With DFT-LDA, we obtain for Hf₀.₅Zr₀.₅O₂ (polar orthorhombic, Pca2_1) co-doped with La on 12.5% and Ge on 6.25% of cation sites, with charge-compensating vacancies on 3.12% of the O sublattice (stress-free, Hf₁₃Zr₁₃La₄Ge₂O₆₂ SQS supercell, one configuration) (remark: not checked against measurements) an a of 5.212 angstrom, a b-axis lattice constant of 5.088 angstrom and a lattice constant c of 5.101 angstrom.
With r2SCAN-D4//ωB97X-D3(BJ), we obtain for the gas-phase dissociative ionization e⁻ + SiCl(NMe2)2 → Si(NMe2)2⁺ + Cl + 2 e⁻ (remark: not checked against measurements) a reaction threshold energy from thermochemistry at 0 K of 10.40 eV.
With scalar-relativistic r2SCAN, we obtain for an isolated pair of neutral S and Bi atoms (lowest electronic state found, relative to the separate atoms) (remark: not checked against measurements) a two-body interaction energy at 0.3 Å separation of 7811.6 eV, a two-body interaction energy at 0.35 Å separation of 5285.8 eV, a two-body interaction energy at 0.4 Å separation of 3687.6 eV, a two-body interaction energy at 0.45 Å separation of 2633.4 eV, a two-body interaction energy at 0.5 Å separation of 1926.8 eV and a two-body interaction energy at 0.6 Å separation of 1104.7 eV.
With harmonic transition-state theory on RPBE//rev-vdW-DF2, we obtain for the splitting of SiH₂SiH₂* into 2 SiH₂* on the PtSi(011) slab terminated by Si atoms (axes ordered b < a < c) a log10 of the rate constant of the forward reaction in s⁻¹ at 200 °C of -1.8, a log10 of the rate constant of the forward reaction in s⁻¹ at 300 °C of 0.7, a log10 of the rate constant of the forward reaction in s⁻¹ at 400 °C of 2.4 and a log₁₀(k_−1/s⁻¹), reverse step, per site with θ = 1 for each reacting adsorbate, T = 300 °C of 8.1.
Calculations on (cyclopentadienyl)tris(dimethylamido)hafnium adsorbed on non-crystalline SiO₂ with an areal fluorine density of 4.1 atoms nm⁻² (lateral cell area: 1.45 nm²) with transition-state theory on optB88-vdW//r2SCAN+rVV10 (remark: not checked against measurements; one patch of a glass that a learned potential made; the slab has a lower form) yield a decadic logarithm of the molecular desorption rate constant in s⁻¹ at 150 °C of 11.9.
With ωB97M-V//ωB97X-D3(BJ), we obtain for dissociative electron capture by SiH₂(SH) in the gas phase giving SiH₂ + SH⁻ (remark: not checked against measurements) a reaction threshold energy from thermochemistry at 0 K of 0.48 eV.
With B3LYP-D4/C-PCM with no outer waters, we obtain for aqueous [Bi(C6H4O2)(H2O)3]⁺ (roughly square pyramidal, singlet, ligand bound by 2 phenolic O; ligand, in any protonation state: catecholate) a maximum harmonic vibrational wavenumber of 3820 cm⁻¹.
With a mean-field microkinetic model on r2SCAN+rVV10//rev-vdW-DF2 (worse than guessing on published processes), we obtain for Ni₂Si growth by thermal ALD from successive pulses of NiCl₂, Si₂Cl₆ and H₂ on a δ-Ni₂Si(100) substrate with Ni termination (cell axes b < a < c) (doses: 10 Pa for 2 s then 100 Pa for 10 s then 100 Pa for 10 s, with 5 s purges) (remark: this model missed its lab check; growth from the precursor alone may be false; self-limited growth) a net Ni gain per ALD cycle at a substrate temperature of 100 °C of 1.2 atoms/nm² and a net Si gain per ALD cycle at a substrate temperature of 100 °C of 0.42 atoms/nm².
Calculations on gas-phase NH₃ activation by IrCl(CO)₂ through oxidative addition to yield IrH(NH₂)Cl(CO)₂ with ωB97X-D3(BJ) yield a first reactant's Hirshfeld charge on iridium of 0.11 e, a length of the reacting N–H bond in the second reactant of 1.01 angstrom, a MBO of the reacting N–H bond in reactant 2 of 1.00 and a Hirshfeld charge of the nitrogen atom in the second reactant of -0.33 e.
With RPBE//rev-vdW-DF2, we obtain for the CHCHCCCHO* fragmentation step giving CCCHO* + C₂H₂* on an Mo(321) slab a transition-state energy relative to the adsorbed reactant of 0.50 eV.
Calculations on the (2̄ 1 1 3)/(2̄ 1 1 8̄) asymmetric grain boundary (68°) in hcp Ru with PBEsol + Landauer transport (remark: the same calculation in r2SCAN missed its lab check) yield a specific resistance of 0.683 fΩ m², a mean reflection coefficient for electrons arriving from the (2̄ 1 1 3) grain of 54.5 %, a mean reflection coefficient for electrons arriving from the (2̄ 1 1 8̄) grain of 54.0 % and an area-normalised Landauer conductance, G/A of 0.7941 ×10¹⁵ S/m².
Calculations on the gas-phase dissociative electron attachment e⁻ + SiMe(OEt)2 → SiMe(OEt) + OEt⁻ with PBE0-D3(BJ)//ωB97X-D3(BJ) (remark: not checked against measurements) yield a reaction threshold energy from thermochemistry at 0 K of 1.82 eV.